## Mg₂Cu₂Zn (Immm)
r2SCAN results
absorption cross section per unit volume of a small sphere in water from 400 to 700 nm: 17 μm²/μm³
absorption cross section per unit volume of a small sphere in water from 700 to 1350 nm: 2.2 μm²/μm³

## DyPdGa (Pnma)
r2SCAN results
absorption cross section per unit volume of a small sphere in water from 400 to 700 nm: 24 μm²/μm³
absorption cross section per unit volume of a small sphere in water from 700 to 1350 nm: 5.2 μm²/μm³

## Ti₂IrPd (P4/mmm)
r2SCAN results
absorption cross section per unit volume of a small sphere in water from 400 to 700 nm: 13 μm²/μm³
absorption cross section per unit volume of a small sphere in water from 700 to 1350 nm: 4.5 μm²/μm³

## Sr2AuAs (Amm2)
r2SCAN+rVV10 results
absorption cross section per unit volume of a small sphere in water from 400 to 700 nm: 10 μm²/μm³
absorption cross section per unit volume of a small sphere in water from 700 to 1350 nm: 3.5 μm²/μm³

## Sc2TiGaN (P4/mmm)
r2SCAN results
absorption cross section per unit volume of a small sphere in water from 400 to 700 nm: 12 μm²/μm³
absorption cross section per unit volume of a small sphere in water from 700 to 1350 nm: 4.6 μm²/μm³

## Zr₆CoSb₂ (P-62m)
r2SCAN results
absorption cross section per unit volume of a small sphere in water from 400 to 700 nm: 15 μm²/μm³
absorption cross section per unit volume of a small sphere in water from 700 to 1350 nm: 4.7 μm²/μm³

## ScVC₂ (P6₃/mmc)
r2SCAN results
absorption cross section per unit volume of a small sphere in water from 400 to 700 nm: 18 μm²/μm³
absorption cross section per unit volume of a small sphere in water from 700 to 1350 nm: 9.0 μm²/μm³

## LaLuO₂ (R-3m)
r2SCAN results
absorption cross section per unit volume of a small sphere in water from 400 to 700 nm: 46 μm²/μm³
absorption cross section per unit volume of a small sphere in water from 700 to 1350 nm: 3.2 μm²/μm³

## Y4Pd3Ga (Pmm2)
r2SCAN results
absorption cross section per unit volume of a small sphere in water from 400 to 700 nm: 24 μm²/μm³
absorption cross section per unit volume of a small sphere in water from 700 to 1350 nm: 5.9 μm²/μm³

## Co3CuAl4 (P4/mmm)
r2SCAN results
absorption cross section per unit volume of a small sphere in water from 400 to 700 nm: 19 μm²/μm³
absorption cross section per unit volume of a small sphere in water from 700 to 1350 nm: 6.1 μm²/μm³

## SrAg₃Au₈ (R3m)
r2SCAN results
absorption cross section per unit volume of a small sphere in water from 400 to 700 nm: 26 μm²/μm³
absorption cross section per unit volume of a small sphere in water from 700 to 1350 nm: 4.1 μm²/μm³

## Nd₂Zn₅Pb (Cmcm)
r2SCAN results
absorption cross section per unit volume of a small sphere in water from 400 to 700 nm: 12 μm²/μm³
absorption cross section per unit volume of a small sphere in water from 700 to 1350 nm: 5.2 μm²/μm³

## Ta₂Ir₂Au (P4/mbm)
r2SCAN results
absorption cross section per unit volume of a small sphere in water from 400 to 700 nm: 11 μm²/μm³
absorption cross section per unit volume of a small sphere in water from 700 to 1350 nm: 5.8 μm²/μm³

## SrPd₂Ag (R-3m)
r2SCAN results
absorption cross section per unit volume of a small sphere in water from 400 to 700 nm: 20 μm²/μm³
absorption cross section per unit volume of a small sphere in water from 700 to 1350 nm: 5.3 μm²/μm³

## NbVFe (Imma)
r2SCAN results
absorption cross section per unit volume of a small sphere in water from 400 to 700 nm: 9.8 μm²/μm³
absorption cross section per unit volume of a small sphere in water from 700 to 1350 nm: 3.2 μm²/μm³

## TaIrB₃ (Cmcm)
r2SCAN results
absorption cross section per unit volume of a small sphere in water from 400 to 700 nm: 12 μm²/μm³
absorption cross section per unit volume of a small sphere in water from 700 to 1350 nm: 4.5 μm²/μm³